Calculated properties

The (001) surface of MgRuO4 (P21/c) (10.0 Å film) was studied in SevenNet-l3i5 (machine-learned potential), where its surface energy equals 0.8 J/m².

The (1 0 0) surface plane of ZrAl$_2$Si (I4/mmm) (9.6 Å thin film) was studied in PET-OMat-S (machine-learned potential), where its surface energy equals 1.5 J/m².

Within WC, the (1 0 0) surface plane of ScAuAg (P4/nmm) (8.8 Å thin film) (remark: doubtful: it includes the strain energy of another functional's geometry) is found to have a surface energy of 1.7 J/m².

Within PET-OMAD-S (machine-learned potential), the (0 0 1) surface plane of Y$_4$CTe$_2$ (C2/m) (14.6 Å thin film) is found to have a surface energy of 0.5 J/m².